Calculated properties

Q: What does DFT (r2SCAN) give for HoAgTe2 in P-42_1m?
A: The magnetic moment is 1.0 μB per atom.

Task: estimate the DFT (r2SCAN) result for Pd2Cu2Sn in C2/m.
Answer: lattice constant a 8.243 angstrom, lattice constant b 4.009 angstrom, c-axis lattice parameter 5.867 angstrom, density ρ 10.29 g/cm^3, average nearest-neighbour interatomic distance 2.624 angstrom and Sn–neighbour distance averaged over the 12 closest atoms 2.773 angstrom

Task: estimate the hybrid DFT (HSE06) result for a W_Nb center (site 1 of 2) in HfZrNb2N4 in P3m1 (substituted fraction x = 1/8).
Answer: electronic DOS in a window of about ±0.4 eV centered on the Fermi energy 0.188 states/eV per atom

Task: estimate the HSE06+D3(BJ) result for NbS2 in R3m.
Answer: electronic DOS in a window of about ±0.2 eV centered on the Fermi energy 0.519 states/eV per atom

Task: estimate the PET-MAD-S 1.6 (machine-learned potential) result for an Ag_Rh center (next to 8 In and 6 Rh) in Rh5AuIn4 in P4/mmm (substituted fraction x = 1/20).
Answer: substitution energy E_sub 0.9 eV

Q: What does DFT (r2SCAN) give for Ga substituting for Sn in BaSnO3 in Imma (1 in 6)?
A: The largest on-site spin moment is 0.129 μB.

Q: What does DFT (r2SCAN) give for ZrTaCo2Ni2 in Imm2?
A: The ΔHf is -0.2 eV/atom.

Task: estimate the rev-vdW-DF2 result for a (10-10)-oriented Ca3IrAl3Si2 surface in P-62m (5.9-Å-thick slab).
Answer: electronic DOS in a window of about ±0.2 eV centered on the Fermi energy 1.222 states/eV per atom